{"compound": "Ni-Pt-Au compound NiPt3Au4", "space_group": "R-3m, rhombohedral", "method": "r²SCAN", "theoretical energy gap [eV]": 0.00}
{"compound": "Al4CN2O", "space_group": "I-42m, tetragonal", "system": "at 12 GPa", "method": "PBEsol", "lowest q = 0 optical phonon frequency ν_opt (minus sign if imaginary) [cm-1]": 299.3, "isotropic average of the lattice thermal conductivity tensor at 300 K [W/(m K)]": 139.1, "lattice contribution to the thermal conductivity normal to the c axis at 300 K [W/(m K)]": 140.7, "c-axis component of the lattice thermal conductivity tensor at 300 K [W/(m K)]": 135.8, "mean phonon thermal conductivity κph at 300 K, excluding phonon-isotope scattering [W/(m K)]": 139.3}
{"compound": "Ta-Ni-Pd-Al compound Ta2NiPdAl2", "space_group": "C2/m, monoclinic", "method": "HSE06", "heat of formation [eV per atom]": -0.51}
{"compound": "Al4N3P", "space_group": "P-43m", "method": "r²SCAN", "remark": "without LO-TO splitting", "highest-frequency Γ mode without LO–TO splitting [cm-1]": 592}
{"compound": "Fe2Co4NiPtB4", "space_group": "Amm2, orthorhombic", "method": "PET-OMat-S (machine-learned potential)", "GH [GPa]": 84.76, "E_VRH [GPa]": 227.9, "maximum phonon frequency at Γ (simulation cell) [cm-1]": 528.0, "Voigt-Reuss-Hill Poisson ratio ν_VRH": 0.345, "longitudinal sound velocity vl (polycrystalline) [km s⁻¹]": 6.110, "transverse wave speed cT in a polycrystalline solid [km s⁻¹]": 2.975}
{"compound": "PbHg2ZnTe4", "space_group": "Pmm2", "method": "GW (G0W0 from r2SCAN)", "theoretical direct band gap [eV]": 1.146}
{"compound": "MgHg3ZnTe5", "space_group": "R3m", "system": "+1.2% uniaxial strain along [11-20]", "method": "HSE06", "theoretical direct band gap [eV]": 0.496}
{"compound": "lithium silver gallium telluride LiAgGa2Te4", "space_group": "I-4, tetragonal", "method": "HSE06", "theoretical direct band gap [eV]": 1.913}